Compound & Case & Method & Remark & Minimum energy thermochemically required for the reaction at 0 K [eV] \\
\hline
gas-phase dissociative electron attachment e⁻ + MoCp(allyl) → MoCp⁻ + allyl & - & ωB97M-V//ωB97X-D3(BJ) & not checked against measurements; a ground state's spin is unsure & 2.81 \\
gas-phase dissociative ionization e⁻ + FeMe2 → FeMe + CH3⁺ + 2 e⁻ & - & PBE0-D3(BJ)//ωB97X-D3(BJ) & not checked against measurements & 12.56 \\
the gas-phase dissociative ionization e⁻ + SiCl3(SH) → SiCl2(SH)⁺ + Cl + 2 e⁻ & - & r2SCAN-D4//ωB97X-D3(BJ) & not checked against measurements & 11.98 \\
gas-phase dissociative electron attachment e⁻ + HfCp2(OMe)2 → HfCp2(OMe) + OCH3⁻ & - & B2GP-PLYP-D3(BJ)//ωB97X-D3(BJ) & not checked against measurements & 2.91 \\
the gas-phase dissociative ionization e⁻ + CrO2Br2 → CrO2Br⁺ + Br + 2 e⁻ & - & PBE0-D3(BJ)//ωB97X-D3(BJ) & not checked against measurements; a ground state's spin is unsure & 12.86 \\
the gas-phase dissociative ionization e⁻ + CrO2H2 → CrO2H⁺ (rearranged) + H + 2 e⁻ & - & CCSD(T)//ωB97X-D3(BJ) & not checked against measurements; some of this molecule's thresholds have a large triples correction; spin-contaminated & 9.95 \\
the gas-phase dissociative electron attachment e⁻ + GeF3 → GeF2 + F⁻ & - & ωB97M-V//ωB97X-D3(BJ) & not checked against measurements & -0.57 \\
gas-phase ion-pair formation e⁻ + AsH(NHMe)2 → As(NHMe)2⁺ + H⁻ + e⁻ & - & B2GP-PLYP-D3(BJ)//ωB97X-D3(BJ) & not checked against measurements & 8.15 \\
polar dissociation of an isolated C$_2$F$_5$Br molecule to C$_2$F$_5$⁺ and Br⁻ by electron impact & parent molecule: bromopentafluoroethane & r2SCAN-D4//ωB97X-D3(BJ) & not checked against measurements & 8.81 \\
gas-phase negative ion formation via e⁻ + GeCl$_3$(NH$_2$) → GeCl$_2$(NH$_2$)⁻ + Cl & - & B2GP-PLYP-D3(BJ)//ωB97X-D3(BJ) & not checked against measurements & 0.77 \\
the gas-phase dissociative electron attachment e⁻ + PHMe2 → PMe2⁻ + H & - & r2SCAN-D4//ωB97X-D3(BJ) & not checked against measurements & 2.76 \\
gas-phase dissociative ionization e⁻ + SnCl3(OtBu) → SnCl3⁺ + OtBu + 2 e⁻ & - & PBE0-D3(BJ)//ωB97X-D3(BJ) & not checked against measurements & 11.69 \\
e + InF$_2$Br → Br + InF$_2$+ + 2e (dissociative ionization, gas phase) & - & B2GP-PLYP-D3(BJ)//ωB97X-D3(BJ) & not checked against measurements & 12.16 \\
gas-phase negative ion formation via e⁻ + ZrO(OH) → Zr(OH)⁻ + O & - & r2SCAN-D4//ωB97X-D3(BJ) & not checked against measurements & 7.33 \\
dissociative attachment process e + SiCl$_3$(NCO) → Cl⁻ + SiCl$_2$(NCO) in the gas phase & - & r2SCAN-D4//ωB97X-D3(BJ) & not checked against measurements & 1.04 \\
the gas-phase dissociative electron attachment e⁻ + PH(OH) → P(OH) + H⁻ & - & B2GP-PLYP-D3(BJ)//ωB97X-D3(BJ) & not checked against measurements & 2.52 \\